## reaction CoCp(CO)2(g) + 5/2 H2(g) → Co(s) + CH3CHCH2(g) + C2H4(g) + 2 CO(g)
rev-vdW-DF2 results
remark: this method missed its lab check, putting depositions too far uphill
electronic reaction energy: 0.94 eV
reaction free energy with each gas at 1 bar (200 °C): 0.44 eV
reaction free energy with each gas at 1 bar (300 °C): 0.28 eV
reaction free energy with each gas at 1 bar (400 °C): 0.13 eV

## amorphous indium gallium zinc oxide with an atomic ratio of In:Ga:Zn = 1:1:2, O atom (bonded to 2 In, 1 Ga and 1 Zn at 1.86 to 2.26 Å), defect-free, quenched sample 6
HSE06 on r2SCAN geometries results
remark: such values missed their lab check; a learned potential made the glass
quadrupole coupling C_Q of ¹⁷O: -2.55 MHz

## the gas-phase dissociative electron attachment e⁻ + P(NH2)3 → P(NH2)2⁻ + NH2
ωB97M-V//ωB97X-D3(BJ) results
remark: not checked against measurements
thermochemical threshold energy at 0 K: 3.22 eV

## (012) Rh2Si surface (space group #62), outer planes as cut: Si/Si/Rh/Rh at depths of 0.0/0.2/0.4/0.5 Å, axes: 5.5 × 3.9 × 7.4 Å
rev-vdW-DF2 results
remark: not checked against measurements
work function: 5.0 eV

## titanium monosilicide (space group #62), antisite Si on the Ti sublattice
PBEsol + defect scattering theory results
remark: not checked against measurements; only the initial slope, as a whole at.% may add far less
residual resistivity in the dilute limit (averaged over directions): 74.9 μΩ cm per at.%

## Si₂N dangling-bond center near the Si(001)–Si2N2O interface after H addition, 3.2 Å into the amorphous Si2N2O from interface 2
DFT (r2SCAN) results
remark: one site in one model; this method missed its lab check
N-H bond length (charge state 0): 1.012 Å
harmonic N-H stretch wavenumber (charge state 0): 3545 cm-1
anharmonic N-H stretch wavenumber (charge state 0): 3396 cm-1
harmonic N-D stretch wavenumber (charge state 0): 2590 cm-1
anharmonic N-D stretch wavenumber (charge state 0): 2510 cm-1

## diamond cubic Si (space group Fd-3m), As on Si's site next to Zn on Si's site, charge +1, spin 1, about C3v symmetry, nucleus: As with 3 Si at 2.39 Å and 1 Zn at 2.44 Å, part of the defect, 2.44 Å from the atom with the most spin
DD-PBE0 on HSE06 geometries results
remark: the ground state is unsure; probably depends on the cell's size; rough, as it's sensitive to the k-mesh; the isotropic part lacks core polarization
isotropic ⁷⁵As hyperfine coupling a: -15.2 MHz
axial ⁷⁵As hyperfine coupling b (A∥ = a + 2b): -1.56 MHz

## YGaI (space group #164), r2SCAN structure
hybrid DFT (HSE06) results
remark: without dispersion, so weakly bound layers or chains may lie too far apart; its Fermi surface is small, so slight doping could change this greatly
mean Fermi velocity: 2.64 ×10⁵ m/s

## the gas-phase ion-pair formation e⁻ + CHFClBr → CHFBr⁺ + Cl⁻ + e⁻
r2SCAN-D4//ωB97X-D3(BJ) results
remark: not checked against measurements
thermochemical threshold energy at 0 K: 8.13 eV

## aqueous conversion of [Ce(C2O4)(H2O)6]²⁺ (square antiprismatic, singlet, ligand bound by 2 carboxyl O) to [Ce(C2HO4)(OH)(H2O)6]²⁺ (tricapped trigonal prismatic, singlet, ligand bound by 2 carboxyl O, protonated at carboxyl O), balanced by liquid water; ligand, in any protonation state: oxalate
PBE0-D3(BJ)/SMD//B3LYP-D4 with no outer waters results
remark: not checked against measurements
standard Gibbs energy change at 25 °C: 28.0 kJ/mol

## copper, substitutional Si impurity next to the vacancy, in the lowest form on its migration path
DFT (r2SCAN) results
remark: a rival form or path lies close; the same calculation in PBEsol missed its lab check
lowest principal value of the elastic dipole (positive if it expands the crystal): -4.3 eV
middle principal value of the elastic dipole (positive if it expands the crystal): -3.9 eV
highest principal value of the elastic dipole (positive if it expands the crystal): -3.1 eV

## calcium-doped wurtzite ZnO (16.7% of cation sites), stress-free, one quasi-random Zn40Ca8O48 cell, single domain
hybrid DFT (HSE06) results
remark: not checked against measurements
piezoelectric constant e33: 1.43 C/m²
piezoelectric constant e31: -0.58 C/m²
piezoelectric constant e15: -0.40 C/m²
piezoelectric constant e31,f of a clamped film: -1.46 C/m²

## gas-phase ion-pair formation e⁻ + Ge(O)Me2 → GeMe2⁺ + O⁻ + e⁻
r2SCAN-D4//ωB97X-D3(BJ) results
remark: not checked against measurements
thermochemical threshold energy at 0 K: 11.16 eV

## amorphous indium gallium zinc oxide with an atomic ratio of In:Ga:Zn = 10:1:1, 6 Zn atoms, defect-free, quenched sample 3
DFT (r2SCAN) results
remark: such values missed their lab check; a learned potential made the glass
mean size of the quadrupole coupling C_Q of ⁶⁷Zn (over all): 15.8 MHz
mean size of the quadrupole coupling C_Q of ⁶⁷Zn (over the 3 bonded to 4 O): 18.8 MHz
mean size of the quadrupole coupling C_Q of ⁶⁷Zn (over the 3 bonded to 5 O): 12.9 MHz

## monoclinic zirconium dioxide (space group #14), O vacancy next to a Zr vacancy, charge -3, spin 1/2, on the O site with 3 Zr at a mean 2.09 Å, about C1 symmetry, nucleus: Zr with 6 O at 2.04 to 2.26 Å, with the most spin
DD-PBE0 on HSE06 geometries results
net spin on the atom (in its Voronoi cell): 0.398 electrons

## Ir(CH3NC(CH3)NCH2)(CO)2* on Al–Ir-terminated IrAl(110)
rev-vdW-DF2 results
net Bader charge on the adsorbate: -0.81 e
work function change on adsorption (one adsorbate per 1.79 nm²): -0.38 eV
highest harmonic wavenumber of the adsorbate: 3051 cm-1

## HZO (space group #7), C dopant on an O site next to a H interstitial, polar orthorhombic phase, Hf and Zr in alternate (001) planes, charge -3, on the O site with 2 Hf at 2.13 to 2.25 Å and 2 Zr at 2.13 to 2.26 Å, atom: C with 2 Zr at 2.09 to 2.12 Å, 2 Hf at 2.10 to 2.15 Å and 3 O at 2.67 to 2.71 Å, part of the defect
HSE06 ΔSCF on r2SCAN geometries results
remark: such values missed their lab check
core-level C 1s binding-energy shift (relative to C on O's site at charge -2): -0.01 eV

## reaction Ir(MeCp)* + O* → Ir(cyclo[C(CH2)CHCHCHCH])* + OH* on Ir(111)
optB88-vdW//rev-vdW-DF2 results
remark: this method puts whole depositions too far uphill
reaction energy (each species adsorbed separately): 0.43 eV

## aluminum nitride, Ni interstitial, charge +2, 2 unpaired electrons, no free-carrier scattering, 1e20 defects/cm³, averaged over directions
r2SCAN + T-matrix and Boltzmann transport results
remark: this method missed its lab check on dopants that give free carriers; the defect's scattering is probably a little low; leaves out scattering by the defect's spin or reorientation
lattice thermal conductivity at 300 K (free paths limited by boundaries to 20 nm): 26.8 W/(m K)
lattice thermal conductivity at 300 K (free paths limited by boundaries to 100 nm): 53.8 W/(m K)
lattice thermal conductivity at 300 K (free paths limited by boundaries to 1000 nm): 92.6 W/(m K)

## amorphous SiO2 with 4.1 OH per nm², surface O atom (bonded to H and Si, and to B of the adsorbate; donating an H bond to O; 0.2 Å below the adsorbate-free surface's top heavy atom) beside intact adsorbed BF3, coverage 0.69 per nm²
r2SCAN+rVV10 results
remark: one small patch, and a learned potential made the glass; the surface is metastable, as it has a lower form; at best metastable, as a reacted form is lower
bond length O-H: 1.04 Å
bond length O-Si: 1.65 Å
bond length O-B (to the adsorbate): 1.59 Å
hydrogen-bond length from H to its acceptor (donated to O): 1.43 Å

## HfO2:(Al,Ta) in the polar Pca2₁ phase, on 6.25% and 6.25% of cation sites respectively, (001) film at 0% biaxial strain, one quasi-random Hf28Al2Ta2O64 cell
DFT (r2SCAN) results
remark: not checked against measurements
lattice constant a: 5.256 Å
lattice constant b: 4.991 Å
lattice constant c: 5.037 Å

## amorphous InZnO_x (In/Zn = 1/5), Zn atom (bonded to 5 O at 1.96 to 2.39 Å), defect-free, quenched sample 2
LAK on r2SCAN geometries results
remark: such values missed their lab check; a learned potential made the glass; the sign means little, as η is near 1
quadrupole coupling C_Q of ⁶⁷Zn: -14.8 MHz

## amorphous InZnO_x (In/Zn = 2/1), Zn atom (bonded to 4 O; 3.94 Å from the defect) at an O vacancy holding one H (charge -1; as H on metal; the missing O was bonded to 3 In and 1 Zn; nearest metals Zn at 1.8 Å, In at 1.8 Å, In at 2.2 Å, Zn at 2.9 Å and In at 3.2 Å)
LAK on r2SCAN geometries results
remark: such values missed their lab check; a learned potential made the glass; it may ionize in a larger cell; metals trap two of the electrons, and in HSE06 such forms are almost never as stable as charge +1
quadrupole coupling C_Q of ⁶⁷Zn: -15.6 MHz

## bare (001) face of TiSi2 in the C54 structure (Strukturbericht notation), reaction [C4H9O3P]H* + Hf(NMe2)4 → [C4H9O3P]Hf(NMe2)3* + HNMe2 (Hf(NMe2)4 = tetrakis(dimethylamido)hafnium) at a full inhibitor layer of butylphosphonic acid (bound by BuPO3H2 → PC4H10O3* + H*; 3.8 per nm²), less one molecule per cell,, 1.57 nm² cell, gas at 10 Pa
transition-state theory on optB88-vdW//r2SCAN+rVV10 results
remark: not checked against measurements; a chelated product may be lower; from a constrained structure, not a true saddle; the slab has a lower form; the true top may be higher; with estimated vibrations
log10 of the reverse rate constant in s⁻¹ (250 °C): -0.7

## InGaZnO4 (amorphous), O atom (bonded to 1 In, 1 Ga and 2 Zn; 2.82 Å from the defect) at an O vacancy holding one H (charge +1; as H on metal; the missing O was bonded to 2 In, 1 Ga and 1 Zn; nearest metals Ga at 1.7 Å, In at 2.4 Å, Zn at 2.6 Å, In at 2.8 Å and Zn at 3.2 Å)
DFT (r2SCAN) results
remark: not checked against measurements; a learned potential made the glass; without the cell's charged background, about 0.2 eV higher per unit of positive charge; with the core hole its sign may differ
initial-state O 1s binding-energy shift (relative to its element's mean in the defect-free film): 0.07 eV
initial-state O 1s binding-energy shift (relative to the same atom without the defect): 0.03 eV

## 6-cation-layer free-standing (100) slab of C2/m θ-Al2O3, indexed on a 11.8 × 2.9 × 5.6 Å cell, 2×1 cell, with 3 HF taken up on each face per 33 Å² cell
r2SCAN+rVV10 results
remark: not checked against measurements
surface energy (mean of both faces, relative to the crystal and free HF at 0 K): -0.7 J/m²
energy relative to the bulk α (corundum, R-3c) phase and free HF at 0 K: -33.9 meV per cation
energy of the crystal that it was cut from relative to the bulk α (corundum, R-3c) phase: 76.9 meV per cation
energy change from the bare film (per HF taken up, negative if favorable): -1.120 eV

## gas-phase dissociative ionization e⁻ + PHMe2 → PMe2 + H⁺ + 2 e⁻
ωB97M-V//ωB97X-D3(BJ) results
remark: not checked against measurements
thermochemical threshold energy at 0 K: 16.85 eV

## lone Re ad-atom on W(211)
transition-state theory on r2SCAN+rVV10 with PBEsol's prefactor results
remark: this method missed its lab check on barriers; the program warned about an electronic state; the slab's magnetism may be an artefact
rate per path of hopping in the easiest direction (25 °C): 0.00018 s⁻¹
rate per path of hopping in the easiest direction (100 °C): 0.30 s⁻¹
rate per path of hopping in the easiest direction (250 °C): 1400 s⁻¹
rate per path of hopping in the easiest direction (400 °C): 160000 s⁻¹

## reactant complex (RC) for MoOF4 + SiCl(OSiH3)3 → MoOClF3 + SiF(OSiH3)3 in the gas phase, singlet; second reactant: a molecular model of a chloride; surface modeled: silica
PBE0-D3(BJ)//ωB97X-D3(BJ) results
remark: not checked against measurements
enthalpy at 298 K relative to the separated reactants: -45.0 kJ/mol

## gas-phase dissociative electron attachment e⁻ + MoO2EtCl → MoO2Et + Cl⁻
ωB97M-V//ωB97X-D3(BJ) results
remark: not checked against measurements
thermochemical threshold energy at 0 K: 0.64 eV

## rutile TiO2 with 2 Sc for Ti and 1 O vacancy in 8 formula units, lowest arrangement found, (101) film clamped to the lattice of IrO2, space group P1, the ideal rutile cell's axes, single domain at 0 K and fixed strain
r2SCAN+rVV10 with PBEsol's Born charges and ε∞ results
remark: this method missed its lab check; undoped rutile TiO2 comes out much too soft
mean static permittivity: 36.9
static permittivity normal to the film: 42.0
static permittivity along a: 36.6
static permittivity along b: 34.1
static permittivity along c: 39.9

## P42/nmc-phase Hf0.5Zr0.5O2 whose cation sites are 12.5% La and whose O sites are 3.12% vacant, the vacancies compensating the dopant, stress-free, one quasi-random Hf14Zr14La4O62 cell
r2SCAN+rVV10 results
remark: the tetragonal cell is distorted, and is tetragonal only on average
mean Born effective charge of La: 4.22 e
mean Born effective charge of Hf: 5.23 e
mean Born effective charge of Zr: 5.37 e
mean Born effective charge of O: -2.67 e